DFT results

formula, symmetry, method, remark, magnetic moment [μB/atom]
Mg7Mo2O10, "C2, No. 5", r²SCAN+U, -, 0.00
YNiO3, Pnma, r2SCAN, -, 0.20
Co2RuSb4, Pc, r²SCAN+rVV10, -, 0.00
Cs6Pb3SnTe, "P63mc, No. 186", r²SCAN+rVV10, -, 0.00
LaMg3N3, "P2/c, No. 13", r2SCAN, -, 0.00
MnWSiS6, "I222, No. 23", r²SCAN+rVV10, -, 0.00
MnIr2B2, P-3m1, r2SCAN, -, 0.00
Mn3Si, Fm-3m, r2SCAN, -, 0.25
AlC, "P63/mmc, No. 194", r²SCAN+rVV10, -, 0.00
Mo2OF4, "Cc, No. 9", r²SCAN+U, -, 0.00
ilmenite-type MgSnO3, "R-3, No. 148", r2SCAN, -, 0.00
AgZn5C3, Pc, r2SCAN, -, 0.00
LiCo6P4, "P-6m2, No. 187", r2SCAN, -, 0.00
SmAlSF4, P21/c, r²SCAN+rVV10, 4f moments left out, 0.00
Ba3Y2P4, "Cmcm, No. 63", r2SCAN, -, 0.00
CuC5, P-3m1, r²SCAN+rVV10, -, 0.00